DFT results

Q: What does r2SCAN give for orthorhombic Mn3Cu (Pmmn) (using the Ni3Cu cell parameters) (remark: doubtful)?
A: The D(E) averaged from about 0.4 eV below to about 0.4 eV above EF is 0.738 states/eV per atom, the spin polarization P close to the Fermi level is -31.03 % and the highest spin moment of any atom is 2.900 μ_B.